{"compound": "SiC", "space_group": "F-43m", "system": "recoiling C atom, bonded to 4 Si, 184-atom cell at 0 K, kicked along [0.17 -1 0.01], 48° from pointing at a bonded neighbour, on a line that passes 0.7 Å from the C atom 4.3 Å ahead", "method": "r2SCAN molecular dynamics", "remark": "not checked against measurements", "minimum recoil energy to leave any persistent lattice defect [eV]": 19.7, "Ed (Frenkel defect, not necessarily of the primary knock-on atom) [eV]": 19.7}
{"compound": "Si3N4 (trisilicon tetranitride)", "system": "N recoil, beta-Si3N4, struck atom on a threefold rotation axis, 3 bonds to Si, simulation box of 182 atoms at 0 K, momentum transferred at approx. 3° to [-1010], 50° from the vector to a bonded atom, Si atom 1.1 Å ahead and 1.3 Å off the recoil line", "method": "r2SCAN molecular dynamics", "remark": "not checked against measurements; the damage lies in a narrow window, as a stronger kick left none", "minimum recoil energy to leave any persistent lattice defect [eV]": 13.7, "Ed (Frenkel defect, not necessarily of the primary knock-on atom) [eV]": 21.6}
{"compound": "SiO2 (silicon(IV) oxide)", "system": "O recoil, low-quartz structure, supercell of 180 atoms at 0 K, struck atom bound to 2 Si and launched along [1 -0.75 -0.25 0.2], 66° from the vector to one of them, O at forward distance 3.0 Å and lateral offset 1.4 Å", "method": "r2SCAN molecular dynamics", "remark": "this method missed its lab check in oxides; may be off, as a trajectory didn't conserve energy well", "minimum recoil energy to leave any persistent lattice defect [eV]": 16.4, "Ed (Frenkel defect, not necessarily of the primary knock-on atom) [eV]": 16.4}
{"compound": "Ge", "space_group": "Fd-3m", "system": "recoiling Ge atom, bonded to 4 Ge, 144-atom cell at 0 K, kicked along [-1 -0.52 -0.09], 43° from pointing at a bonded neighbour, on a line that passes 1.2 Å from the Ge atom 3.8 Å ahead", "method": "r2SCAN molecular dynamics", "remark": "not checked against measurements", "minimum recoil energy to leave any persistent lattice defect [eV]": 16.4, "Ed (Frenkel defect, not necessarily of the primary knock-on atom) [eV]": 16.4}
{"compound": "Si (elemental silicon)", "space_group": "Fd-3m", "system": "Si recoil, struck atom bonded to 4 Si, 144 atoms per cell, 0 K, momentum transfer along [-1 -0.48 0.9], 16° off the direction to a bonded atom, Si lying 2.3 Å downrange at a lateral offset of 0.7 Å", "method": "r2SCAN molecular dynamics", "remark": "not checked against measurements; may be too low, as the damage wasn't relaxed", "minimum recoil energy to leave any persistent lattice defect [eV]": 13.7, "Ed (Frenkel defect, not necessarily of the primary knock-on atom) [eV]": 13.7}
{"compound": "MgO (magnesium monoxide)", "space_group": "Fm-3m", "system": "Mg recoil, 184-atom cell, T = 0 K, struck atom bound to 6 O atoms, initial momentum tilted about 3° from [211] and 37° from the direction of a bonding partner, O atom 3.5 Å forward along the recoil axis at a lateral offset of 1.1 Å", "method": "r2SCAN molecular dynamics", "remark": "this method missed its lab check in oxides", "minimum recoil energy to leave any persistent lattice defect [eV]": 53.8, "Ed (Frenkel defect, not necessarily of the primary knock-on atom) [eV]": 53.8}
{"compound": "HfO2 (hafnium(IV) oxide)", "system": "O recoil, monoclinic baddeleyite structure, axes a < b < c, β = 99°, bonded to 4 Hf, 192-atom cell at 0 K, kicked about 3° off the line of one of its bonds, towards that neighbour, 3° from pointing at a bonded neighbour, 53° from the c axis, on a line that passes 0.1 Å from the Hf atom 2.1 Å ahead", "method": "r2SCAN molecular dynamics", "remark": "this method missed its lab check in oxides; the pseudopotentials are a few % off in the closest collision", "minimum recoil energy to leave any persistent lattice defect [eV]": 34.2, "Ed (Frenkel defect, not necessarily of the primary knock-on atom) [eV]": 34.2}